Computed values

trigonal RuCo(10-10) surface [P-3m1], 9.2 Å slab by DFT (PBEsol) -> net moment 0.81 μB/atom
SnGe5S3Se3, nanosheet by DFT (PBEsol) -> mean distance to the nearest neighbour 2.464 Å, height between the outermost atoms 2.745 Å, lattice constant a 5.634 Å, lattice constant b 8.800 Å, mean distance from Sn to its 3 nearest neighbours 2.724 Å, mean distance from Ge to its 3 nearest neighbours 2.544 Å
cubic Li3As (lithium arsenide) [Fm-3m], (110)-oriented surface, 6.5 Å slab by HSE03 -> ionization energy 4.45 eV
C15 HfCo2 [Fd-3m], neutral Co-on-Hf antisite, 24 atoms/cell by DFT (PBE) -> mean outward shift of the defect site's first shell of neighbours -0.052 Å, largest shift of a host atom 0.245 Å
monoclinic Pb4SnTe2S3 [C2/m] by DFT (PBEsol) -> volume 28.1 Å³/atom
TaWSe4 [P-3m1], neutral H interstitial, 36-atom cell by rev-vdW-DF2 -> density of states within about 0.4 eV of the Fermi level 0.440 states/eV per atom
anti-CdI2-type dititanium oxide by DFT-LDA (remark: doubtful: it includes the strain energy of another functional's geometry) -> energy of formation -2.08 eV/atom
Mg4ZnO5 [R-3m], neutral Zn vacancy, 40-atom cell, from the pure elements by SevenNet-0 (machine-learned potential) -> defect formation energy 4.42 eV
Na2CuInP2 [P-4m2], (001) surface, 14.2 Å film by DFT-LDA (remark: doubtful: it includes the strain energy of another functional's geometry) -> surface energy 0.36 J/m2
rhombohedral LuGa2AlO6 [R3], Mg replacing Al, on 1 of 4 sublattice sites by DFT (PBEsol) -> lattice constant a 5.112 Å, lattice constant c 13.71 Å, mean distance from the doped site to its 6 nearest neighbours 2.060 Å, change in volume per atom 1.751 %
calcite-type gallium borate, neutral B vacancy defect, 40-atom cell, chemical potentials of the pure elements by DFT (PBE) (remark: doubtful: it includes the strain energy of another functional's geometry) -> defect formation energy 10.18 eV
monoclinic In5GaAl2P6Sb2 [Pm] by MACE-MPA-0+D3(BJ) (machine-learned potential) -> longitudinal speed of sound in a polycrystal 4.569 km/s, transverse speed of sound in a polycrystal 2.186 km/s, elastic Debye temperature 248.8 K
CdSe (cadmium selenide), (10-10) slab, ~11 Å thick by r2SCAN meta-GGA -> ionization energy 5.85 eV
beta-tin nitride(0001) surface, 3.4 Å slab by DFT (PBE) -> electron affinity 4.46 eV
rhombohedral Y2ClF(11-20) surface [R3m], 7.4 Å slab by DFT-LDA -> electron affinity 2.44 eV
rhombohedral ZrTaC2 [R-3m], neutral Zr vacancy defect, 28-atom cell, chemical potentials of the pure elements by MACE-MPA-0 (machine-learned potential) -> defect formation energy 5.78 eV